At the GGA-PBEsol level, Nb on Co's site in B20 CoSi (P213) (remark: not checked against measurements) shows a lowest eigenvalue of the elastic dipole tensor (positive for lattice expansion) of 17.9 eV, an intermediate eigenvalue of the elastic dipole tensor (positive for lattice expansion) of 17.9 eV and an elastic dipole tensor, max. principal value (> 0 for expansion) of 23.0 eV. According to DD-r2SCAN, an As monovacancy in ZB GaAs (in its lowest form at each charge) has a lowest principal value of the defect elastic dipole, q = +1, Fermi energy at the valence-band maximum (expansion positive) of -9.9 eV, a middle of the three eigenvalues of the elastic dipole P, charge state q = +1, Fermi level pinned at the VBM, P > 0 for expansion of -0.8 eV and a highest principal component of the elastic dipole tensor, P_max (charge state +1, Fermi level at the valence band maximum, positive for expansion of the host) of 0.7 eV. According to r²SCAN, interstitial Sb in 4H-SiC (in the lowest form on its migration path) (remark: a rival form or path lies close; not checked against measurements) has a lowest principal value of the defect elastic dipole, q = +3, Fermi energy at the valence-band maximum (expansion positive) of 28.4 eV, a middle of the three eigenvalues of the elastic dipole P, charge state q = +3, Fermi level pinned at the VBM, P > 0 for expansion of 30.9 eV and a highest principal component of the elastic dipole tensor, P_max (charge state +3, Fermi level at the valence band maximum, positive for expansion of the host) of 31.4 eV. At the r²SCAN level, a defect pair of B substituting for Si and B substituting for Si in low quartz (SiO₂) (in its lowest form at each charge) (remark: the supercell may bias an open shell's anisotropy; not checked against measurements) shows a lowest principal value of the defect elastic dipole, q = -1, Fermi energy at the valence-band maximum (expansion positive) of -9.0 eV, a middle of the three eigenvalues of the elastic dipole P, charge state q = -1, Fermi level pinned at the VBM, P > 0 for expansion of -6.4 eV and a highest principal component of the elastic dipole tensor, P_max (charge state -1, Fermi level at the valence band maximum, positive for expansion of the host) of -3.2 eV. According to r²SCAN, Fe substituting for La in hexagonal La₂O₃ (in its lowest form at each charge) (remark: the supercell may bias an open shell's anisotropy; not checked against measurements) has a minimum principal component of the elastic dipole tensor for q = 0 (positive = expansive) of -7.9 eV, a second-largest principal component of the elastic dipole tensor for charge state 0 (positive if the defect expands the lattice) of -7.8 eV and a highest principal component of the elastic dipole tensor, P_max (charge state 0, positive for expansion of the host) of 0.7 eV. According to DD-r2SCAN, a defect pair of a monovacancy and a substitutional B dopant in diamond (C) (in its lowest form at each charge) has a minimum principal component of the elastic dipole tensor for q = 0 (positive = expansive) of -1.4 eV, a second-largest principal component of the elastic dipole tensor for charge state 0 (positive if the defect expands the lattice) of 3.8 eV and a highest principal component of the elastic dipole tensor, P_max (charge state 0, positive for expansion of the host) of 13.3 eV. At the HSE level, Pd substituting for Hf in monoclinic HfO₂ (in its lowest form at each charge) (remark: the supercell may bias an open shell's anisotropy; not checked against measurements) shows a lowest principal value of the defect elastic dipole, q = -1, Fermi energy at the valence-band maximum (expansion positive) of -2.1 eV, a middle of the three eigenvalues of the elastic dipole P, charge state q = -1, Fermi level pinned at the VBM, P > 0 for expansion of 3.5 eV and a highest principal component of the elastic dipole tensor, P_max (charge state -1, Fermi level at the valence band maximum, positive for expansion of the host) of 7.4 eV. At the HSE level, a defect pair of a Zn monovacancy and F substituting for O in B4 ZnO (in its lowest form at each charge) (remark: not checked against measurements) shows a minimum principal component of the elastic dipole tensor for q = 0 (positive = expansive) of 4.3 eV, a second-largest principal component of the elastic dipole tensor for charge state 0 (positive if the defect expands the lattice) of 4.6 eV and a highest principal component of the elastic dipole tensor, P_max (charge state 0, positive for expansion of the host) of 6.0 eV. According to r²SCAN, a defect pair of an O monovacancy and Si substituting for Al in α-Al₂O₃ (in its lowest form at each charge) (remark: the supercell may bias an open shell's anisotropy; not checked against measurements) has a lowest principal value of the defect elastic dipole, q = -2, Fermi energy at the valence-band maximum (expansion positive) of 3.7 eV, a middle of the three eigenvalues of the elastic dipole P, charge state q = -2, Fermi level pinned at the VBM, P > 0 for expansion of 20.6 eV and a highest principal component of the elastic dipole tensor, P_max (charge state -2, Fermi level at the valence band maximum, positive for expansion of the host) of 37.3 eV. According to HSE, a defect pair of a N self-interstitial and a N self-interstitial in wurtzite GaN (in its lowest form at each charge) (remark: not checked against measurements) has a minimum principal component of the elastic dipole tensor for q = 0 (positive = expansive) of 15.3 eV, a second-largest principal component of the elastic dipole tensor for charge state 0 (positive if the defect expands the lattice) of 23.6 eV and a highest principal component of the elastic dipole tensor, P_max (charge state 0, positive for expansion of the host) of 33.1 eV. At the r²SCAN level, a defect pair of a Mg monovacancy and Al substituting for Mg in B1 MgO (in the lowest form on its migration path) (remark: a rival form or path lies close; not checked against measurements) shows a lowest principal value of the defect elastic dipole, q = -1, Fermi energy at the valence-band maximum (expansion positive) of -1.9 eV, a middle of the three eigenvalues of the elastic dipole P, charge state q = -1, Fermi level pinned at the VBM, P > 0 for expansion of -1.9 eV and a highest principal component of the elastic dipole tensor, P_max (charge state -1, Fermi level at the valence band maximum, positive for expansion of the host) of -0.6 eV. At the HSE level, a defect pair of a N self-interstitial and Ge substituting for Al in wurtzite AlN (in its lowest form at each charge) (remark: not checked against measurements) shows a lowest principal value of the defect elastic dipole, q = +1, Fermi energy at the valence-band maximum (expansion positive) of 10.3 eV, a middle of the three eigenvalues of the elastic dipole P, charge state q = +1, Fermi level pinned at the VBM, P > 0 for expansion of 13.0 eV and a highest principal component of the elastic dipole tensor, P_max (charge state +1, Fermi level at the valence band maximum, positive for expansion of the host) of 23.3 eV. According to HSEsol, Mg substituting for Al in rhombohedral AlLaO₃ (in its lowest form at each charge) (remark: rough, as the host's stress is far from linear; the supercell may bias an open shell's anisotropy; not checked against measurements) has a lowest principal value of the defect elastic dipole, q = +1, Fermi energy at the valence-band maximum (expansion positive) of 3.0 eV, a middle of the three eigenvalues of the elastic dipole P, charge state q = +1, Fermi level pinned at the VBM, P > 0 for expansion of 11.0 eV and a highest principal component of the elastic dipole tensor, P_max (charge state +1, Fermi level at the valence band maximum, positive for expansion of the host) of 17.5 eV. At the HSE level, interstitial H in cuprite Cu₂O (in its lowest form at each charge) (remark: not checked against measurements) shows a lowest principal value of the defect elastic dipole, q = +1, Fermi energy at the valence-band maximum (expansion positive) of 6.0 eV, a middle of the three eigenvalues of the elastic dipole P, charge state q = +1, Fermi level pinned at the VBM, P > 0 for expansion of 7.4 eV and a highest principal component of the elastic dipole tensor, P_max (charge state +1, Fermi level at the valence band maximum, positive for expansion of the host) of 7.7 eV. According to DD-r2SCAN, interstitial H in monoclinic ZnGaInO₄ (#10) (with its cations ordered, in its lowest form at each charge) (remark: not checked against measurements) has a lowest principal value of the defect elastic dipole, q = +1, Fermi energy at the valence-band maximum (expansion positive) of 1.4 eV, a middle of the three eigenvalues of the elastic dipole P, charge state q = +1, Fermi level pinned at the VBM, P > 0 for expansion of 4.5 eV and a highest principal component of the elastic dipole tensor, P_max (charge state +1, Fermi level at the valence band maximum, positive for expansion of the host) of 10.5 eV. At the HSE level, F substituting for O in m-ZrO₂ (in its lowest form at each charge) (remark: the supercell may bias an open shell's anisotropy; not checked against measurements) shows a minimum principal component of the elastic dipole tensor for q = 0 (positive = expansive) of 0.4 eV, a second-largest principal component of the elastic dipole tensor for charge state 0 (positive if the defect expands the lattice) of 1.8 eV and a highest principal component of the elastic dipole tensor, P_max (charge state 0, positive for expansion of the host) of 4.2 eV. At the HSE level, As substituting for Ge in tetragonal GeO₂ (in its lowest form at each charge) (remark: not checked against measurements) shows a lowest principal value of the defect elastic dipole, q = +1, Fermi energy at the valence-band maximum (expansion positive) of -4.4 eV, a middle of the three eigenvalues of the elastic dipole P, charge state q = +1, Fermi level pinned at the VBM, P > 0 for expansion of -2.7 eV and a highest principal component of the elastic dipole tensor, P_max (charge state +1, Fermi level at the valence band maximum, positive for expansion of the host) of 2.6 eV. According to HSE, interstitial H in beta-Si₃N₄ (in the lowest form on its migration path) (remark: not checked against measurements) has a lowest principal value of the defect elastic dipole, q = +1, Fermi energy at the valence-band maximum (expansion positive) of 1.6 eV, a middle of the three eigenvalues of the elastic dipole P, charge state q = +1, Fermi level pinned at the VBM, P > 0 for expansion of 4.0 eV and a highest principal component of the elastic dipole tensor, P_max (charge state +1, Fermi level at the valence band maximum, positive for expansion of the host) of 4.0 eV. According to DD-r2SCAN, Sb on Si's site next to interstitial H in diamond cubic Si (Fd-3m) (in its lowest form at each charge) has a minimum principal component of the elastic dipole tensor for q = 0 (positive = expansive) of 7.8 eV, a second-largest principal component of the elastic dipole tensor for charge state 0 (positive if the defect expands the lattice) of 7.8 eV and a highest principal component of the elastic dipole tensor, P_max (charge state 0, positive for expansion of the host) of 9.3 eV. According to DD-r2SCAN, a defect pair of an O monovacancy and a Hf monovacancy in monoclinic ordered Hf₀.₅Zr₀.₅O₂ (#7) (an ordered alloy, in its lowest form at each charge) (remark: not checked against measurements) has a lowest principal value of the defect elastic dipole, q = -2, Fermi energy at the valence-band maximum (expansion positive) of 1.6 eV, a middle of the three eigenvalues of the elastic dipole P, charge state q = -2, Fermi level pinned at the VBM, P > 0 for expansion of 8.1 eV and a highest principal component of the elastic dipole tensor, P_max (charge state -2, Fermi level at the valence band maximum, positive for expansion of the host) of 15.6 eV. At the r²SCAN level, Mo on Rh's site next to a vacancy of Rh in Rh (Fm-3m) (in the lowest form on its migration path) (remark: the same calculation in PBEsol missed its lab check) shows a lowest eigenvalue of the elastic dipole tensor (positive for lattice expansion) of -6.0 eV, an intermediate eigenvalue of the elastic dipole tensor (positive for lattice expansion) of -6.0 eV and an elastic dipole tensor, max. principal value (> 0 for expansion) of -5.8 eV. According to RPBE, a defect pair of a monovacancy and a substitutional Ru dopant in fcc Cu (in the lowest form on its migration path) (remark: a rival form or path lies close; the same calculation in PBEsol missed its lab check) has a lowest eigenvalue of the elastic dipole tensor (positive for lattice expansion) of -1.2 eV, an intermediate eigenvalue of the elastic dipole tensor (positive for lattice expansion) of -1.2 eV and an elastic dipole tensor, max. principal value (> 0 for expansion) of -1.1 eV. At the HSE level, Na substituting for Ga in beta-Ga₂O₃ (#12) (in its lowest form at each charge) (remark: not checked against measurements) shows a minimum principal component of the elastic dipole tensor for q = 0 (positive = expansive) of 3.6 eV, a second-largest principal component of the elastic dipole tensor for charge state 0 (positive if the defect expands the lattice) of 12.9 eV and a highest principal component of the elastic dipole tensor, P_max (charge state 0, positive for expansion of the host) of 15.9 eV. According to HSE, N on O's site next to a vacancy of O in cubic Y2O3 (Ia-3) (in its lowest form at each charge) (remark: not checked against measurements) has a lowest principal value of the defect elastic dipole, q = -1, Fermi energy at the valence-band maximum (expansion positive) of 3.4 eV, a middle of the three eigenvalues of the elastic dipole P, charge state q = -1, Fermi level pinned at the VBM, P > 0 for expansion of 4.6 eV and a highest principal component of the elastic dipole tensor, P_max (charge state -1, Fermi level at the valence band maximum, positive for expansion of the host) of 6.7 eV. According to r²SCAN, interstitial As in diamond-cubic Ge (Fd-3m) (in the lowest form on its migration path) (remark: a rival form or path lies close; this method missed its lab check) has a lowest principal value of the defect elastic dipole, q = +1, Fermi energy at the valence-band maximum (expansion positive) of 10.4 eV, a middle of the three eigenvalues of the elastic dipole P, charge state q = +1, Fermi level pinned at the VBM, P > 0 for expansion of 11.4 eV and a highest principal component of the elastic dipole tensor, P_max (charge state +1, Fermi level at the valence band maximum, positive for expansion of the host) of 20.8 eV.